Computed values

Fe₄Pt₆CoNi in P4/mmm, no. 123 (1/1 SL) was studied in r2SCAN, where its formation energy equals -0.3 eV per atom.

Within optB88-vdW, WC-type MoC (remark: doubtful: it includes the strain energy of another functional's geometry) is found to have a formation energy of -0.3 eV per atom. In experiments on it, the formation enthalpy is -8.4 kJ/mol (simple hexagonal, 298 K).

NdCd in Pm-3m, no. 221 was studied in SevenNet-0 (machine-learned potential), where its formation energy equals -0.3 eV per atom.

Within r2SCAN, W2Pt2AlCu in P4mm (1 + 1 superlattice) is found to have a formation energy of -0.3 eV per atom.

Within PET-OMat-S (machine-learned potential), Na₂SrSeS in P-3m1, no. 164 (4/4 SL) is found to have a formation energy of -1.5 eV per atom.

Within PET-OMAD-S (machine-learned potential), SrAuSnPb in Amm2, no. 38 (1/1 SL) is found to have a formation energy of -0.5 eV per atom.

Within PBEsol, Mg₂Ag₂AsP in P4mm, no. 99 (3/3 SL) is found to have a formation energy of -0.3 eV per atom.

Within LDA, ZrNiAuAl in P-3m1, no. 164 (remark: doubtful: it includes the strain energy of another functional's geometry) is found to have a formation energy of -0.7 eV per atom.

Within PBEsol, Co₂InS₂ in I4/mmm, no. 139 is found to have a formation energy of -0.4 eV per atom.

Cs₂AgF₅ in P4/mmm, no. 123 was studied in PBEsol, where its formation energy equals -2.0 eV per atom.

Within BEEF-vdW, Zr2TiSnS2Se6 in Cm (1 + 1 superlattice) (remark: doubtful: it includes the strain energy of another functional's geometry) is found to have a formation energy of -1.0 eV per atom.

Within WC, TiPtSi in Pnma, no. 62 (remark: doubtful: it includes the strain energy of another functional's geometry) is found to have a formation energy of -1.1 eV per atom.